First-principles data

| compound | symmetry | theory | remark | alloy formation enthalpy from the Cmcm parent compounds FeVO4 and FeTaO4 [meV per atom] |
|---|---|---|---|---|
| Fe2TaVO8 | Amm2 | PBE+U | doubtful: it includes the strain energy of another functional's geometry | 6.417 |